Computed values

ordered Hf0.5Zr0.5O2 [#7], Y–W complex (YHf–WHf), polar orthorhombic phase, Hf and Zr in alternate (001) planes, charge -1, spin 1, about C1 symmetry, nucleus: Zr with 7 O at 2.04 to 2.31 Å, 3.43 Å from the atom with the most spin; DD-PBE0 on HSE06 geometries; net spin on the atom (in its Voronoi cell): 0.007 electrons
monoclinic HfO2, Zr–Y complex (ZrHf–YHf), charge +1, spin 1, about C1 symmetry, nucleus: Y with 7 O at 2.16 to 2.37 Å, part of the defect, 2.37 Å from the atom with the most spin; HSE06; net spin on the atom (in its Voronoi cell): -0.005 electrons; net s spin on the atom (in its PAW sphere): -0.001 electrons; net p spin on the atom (in its PAW sphere): -0.003 electrons; net d spin on the atom (in its PAW sphere): -0.008 electrons; net f spin on the atom (in its PAW sphere): 0.001 electrons
4H-CSi [#186], Ir-for-Si substitution (IrSi), 4H polytype, charge 0, spin 1/2, on the hexagonal site of Si, about Cs symmetry, nucleus: Ir with 4 C at 1.99 to 2.05 Å, part of the defect and with the most spin; HSE06; net spin on the atom (in its Voronoi cell): 0.396 electrons; net s spin on the atom (in its PAW sphere): 0.016 electrons; net p spin on the atom (in its PAW sphere): 0.022 electrons; net d spin on the atom (in its PAW sphere): 0.281 electrons
diamond-cubic Ge, substitutional Ag atom (AgGe), at the measured lattice, charge -2, spin 1/2, about Cs symmetry, nucleus: Ge with 3 Ge at 2.41 to 2.45 Å and 1 Ag at 2.43 Å, 3.95 Å from the atom with the most spin, mean of 2 alike; DD-PBE0 on HSE06 geometries (remark: probably depends on the cell's size; sensitive to the k-mesh); net spin on the atom (in its Voronoi cell): 0.050 electrons
hexagonal La2O3 [#164], Cu-for-La substitution (CuLa), charge +2, spin 1, about C1 symmetry, nucleus: La with 7 O at 2.29 to 2.70 Å, 2.69 Å from the atom with the most spin; HSE06 (remark: a lower, rearranged state exists); net spin on the atom (in its Voronoi cell): 0.012 electrons; net s spin on the atom (in its PAW sphere): 0.001 electrons; net p spin on the atom (in its PAW sphere): 0.011 electrons; net d spin on the atom (in its PAW sphere): -0.003 electrons; net f spin on the atom (in its PAW sphere): 0.003 electrons
alpha-Al2O3 [R-3c], Cl on O's site next to Si on Al's site, charge -1, spin 1/2, about C1 symmetry, nucleus: Cl with 3 Al at 2.13 to 2.22 Å, part of the defect, 2.71 Å from the atom with the most spin; DD-PBE0 on HSE06 geometries; net spin on the atom (in its Voronoi cell): 0.071 electrons
diamond cubic Si [#227], Si–Bi complex (Si_i–Bi_Si), charge 0, spin 1/2, about Cs symmetry, nucleus: Si with 4 Si at 2.33 to 2.37 Å, 5.27 Å from the atom with the most spin, mean of 2 alike; PBEsol on HSE06 geometries; net spin on the atom (in its Voronoi cell): 0.013 electrons
wurtzite AlN, Si–Hf complex (SiAl–HfAl), charge +1, spin 1/2, about C1 symmetry, nucleus: Hf with 5 N at 2.02 to 2.76 Å, part of the defect and with the most spin; DD-PBE0 on HSE06 geometries (remark: sensitive to the k-mesh); net spin on the atom (in its Voronoi cell): 0.485 electrons
quartz (O2Si) [#154], Re-for-Si substitution (ReSi), charge +2, spin 1/2, about C2 symmetry, nucleus: Si with 4 O at 1.58 to 1.72 Å, 3.27 Å from the atom with the most spin, mean of 2 alike; r²SCAN on HSE06 geometries; net spin on the atom (in its Voronoi cell): 0.004 electrons
Si2N2O [Cmc21], Sc on Si's site, charge 0, spin 1/2, about C1 symmetry, nucleus: Si with 1 O at 1.62 Å and 3 N at 1.71 to 1.75 Å, 1.75 Å from the atom with the most spin; PBEsol on HSE06 geometries; net spin on the atom (in its Voronoi cell): 0.001 electrons
zinc-blende GaP [F-43m], Si on Ga's site next to a vacancy of Ga, charge +1, spin 3/2, about Cs symmetry, nucleus: P with 4 Ga at 2.36 to 2.37 Å, 3.79 Å from the atom with the most spin, mean of 2 alike; PBEsol on HSE06 geometries (remark: the ground state is unsure; not a gapped ground state in this method); net spin on the atom (in its Voronoi cell): 0.051 electrons
zinc-blende Si0.5Ge0.5, Ag-for-Si substitution (AgSi), an ordered alloy, charge +1, spin 1, about Cs symmetry, nucleus: Si with 4 Ge at 2.40 Å, 10.05 Å from the atom with the most spin, mean of 2 alike; r²SCAN on HSE06 geometries; net spin on the atom (in its Voronoi cell): 0.017 electrons
beta-N4Si3, Si–B complex (SiN–BSi), charge +1, spin 1/2, on the N site with 3 Si at a mean 1.73 Å, about C1 symmetry, nucleus: Si with 3 N at 1.71 to 1.72 Å and 1 Si at 2.21 Å, 2.21 Å from the atom with the most spin; DD-PBE0 on HSE06 geometries; net spin on the atom (in its Voronoi cell): 0.030 electrons
C-type O3Y2, Ni-for-Y substitution (NiY), charge -2, spin 1/2, on the Y site with 6 O at a mean 2.28 Å, about C1 symmetry, nucleus: Y with 6 O at 2.21 to 2.35 Å, 3.21 Å from the atom with the most spin; r²SCAN on HSE06 geometries; net spin on the atom (in its Voronoi cell): -0.015 electrons
zinc-blende InP [F-43m], Mg on In's site next to a vacancy of P, charge +1, spin 1/2, about C3v symmetry, nucleus: In with 3 P at 2.52 Å, with the most spin, mean of 3 alike; r²SCAN on HSE06 geometries (remark: this charge is never the stable one); net spin on the atom (in its Voronoi cell): 0.191 electrons
monoclinic O2Zr, F–Cl complex (FO–ClO), charge -1, spin 1/2, on the O site with 3 Zr at a mean 2.09 Å and the O site with 3 Zr at a mean 2.09 Å, about C1 symmetry, nucleus: Zr with 5 O at 2.11 to 2.27 Å, 1 F at 2.35 Å and 1 Cl at 2.41 Å, 4.52 Å from the atom with the most spin; DD-PBE0 on HSE06 geometries (remark: this charge is never the stable one); net spin on the atom (in its Voronoi cell): -0.004 electrons